We ran SevenNet-l3i5 (machine-learned potential) on Ti2HfN3 (P-3m1, #164) and found that its energy of formation is -1.76 eV per atom. When SnTiBa2O6 (Pmm2, #25) is calculated with r²SCAN (remark: doubtful: it includes the strain energy of another functional's geometry), the energy of formation is -2.95 eV per atom.